MgGeO₃ [R3c, #161] / DFT-r2SCAN / density 5.09 g/cm³ / energy above competing phases 79 meV/atom / cohesive energy 5.09 eV/atom [lab value: MgGeO3 (ilmenite, R-3): density = 4.97 g/cm³]
ZrCu [P2₁/m, #11], (001)-oriented surface / RPBE (remark: relaxed again into space group Cmcm) / adsorption energy of H by RPBE -0.65 eV / adsorption energy of OH by RPBE -1.883 eV / adsorption energy of H less that of OH by RPBE 1.23 eV
MgB₂O₄ [C2/c, #15] / DFT-r2SCAN / formation energy -2.72 eV/atom
Zr₄FeN₂ [Cmcm, #63] / DFT-r2SCAN / density 7.03 g/cm³ / energy above competing phases 46 meV/atom / cohesive energy 6.45 eV/atom / states at Fermi level 0.42 per eV per atom
K₆BaBr₈ [Fm3̄m, #225] / r2SCAN+rVV10 / volume 37.9 Å³/atom
Tl₂GeO₃ [Cmc2₁, #36], (100)-oriented surface / DFT-r2SCAN / ionization potential 5.46 eV
Hf₂TcSi₂ [P4/mbm, #127] / DFT-r2SCAN / shear modulus 110 GPa / Young's modulus 274 GPa
BaBi2O5 [Cmcm] / DFT-r2SCAN / calculated band gap 0.00 eV
wurtzite ZnS, Ag interstitial / the study of a defect (r2SCAN, against HSE06's band edges, with one trapped carrier's self-interaction removed) / defect's formation energy in mid-gap, under the growth that favours it 2.14 eV / interstitial's formation energy in mid-gap, from its element 2.14 eV
Ti₆MoRh₅ [Cmmm, #65], (132)-oriented surface / DFT-r2SCAN / surface energy 2.05 J/m2
CaIrSn [Pnma, #62] / r2SCAN+rVV10 / shear modulus 33 GPa / Young's modulus 90 GPa
Zr₄Cu₂In₅ [P2/m, #10], (100)-oriented surface / DFT-r2SCAN (remark: on the first side of (100), next to In and Zr) / energy of H2's fragments side by side in r2SCAN -0.99 eV